Calculated properties

Sr₂ZrRuO₆ in No. 87, uniaxial strain ∥ [100]: +3.6%, transverse dimensions constant
functional: rev-vdW-DF2
net spin moment: 0.20 μB per atom

MnPt₅Ni₆ in No. 123, biaxial ε_∥ = +2%, (001) plane
functional: r2SCAN
net spin moment: 0.92 μB per atom

CoIn₂TiO₆ in No. 187
functional: LDA
net spin moment: 0.09 μB per atom

Mn₂FePd₉ in No. 123
functional: PBEsol
net spin moment: 1.12 μB per atom